DFT results

| Crystal | Space group | System | Method | Remark | Average DOS within approximately ±0.4 eV of the Fermi level [states/eV per atom] |
|---|---|---|---|---|---|
| Pt₂Au₁₉Cu₁₄ | No. 2 | middle dopant–dopant configuration | r²SCAN+SOC | - | 0.306 |
| InB4N4P | R3m | - | AM05 | - | 0.141 |
| Zr₂TaMoC₄ | No. 1 | Ti_Ta, 1-in-4 replacement | HSE06 | doubtful: the cell isn't fully relaxed | 0.236 |
| Al₅BN₃As₃ | No. 156 | B_Al⁰ (site 1 of 5), simulation box of 48 atoms | r2SCAN | - | 0.109 |